Calculated properties

MACE-MPA-0 (machine-learned potential) run on tetragonal Hf3MgN4 (#139) finished: cell volume per atom = 11.3 Å^3/atom
PET-OMAD-S (machine-learned potential) run on SrSiO3 (Pm-3m), -1.5% biaxial strain in the (001) plane, other dimensions held finished: elastic strain energy = 7.115 meV per atom, avg. in-plane stress (+ = tension) = -8.125 GPa
r2SCAN meta-GGA run on Ge2TiSiO8 (Pmmm) finished: electron band mass = 0.96 m0
r2SCAN meta-GGA run on cubic BiRuPb2O6 (#225) finished: maximum atom-resolved spin moment = 2.096 μB
r2SCAN meta-GGA run on orthorhombic lead diselenide (PbSe2) (#62) finished: heat of formation = -0.34 eV atom⁻¹
vdW-DF3-opt2 run on cubic PbZnNaSb (#216) (remark: without LO-TO splitting) finished: highest optical phonon frequency at Γ = 138 cm⁻¹
optB88-vdW run on trigonal ZrHf3S5Te3 (#156) finished: heat of formation = -1.49 eV atom⁻¹
GGA-PBEsol run on tetragonal ordered Sn0.1Ge0.9 (#119) finished: cell volume per atom = 23.9 Å^3/atom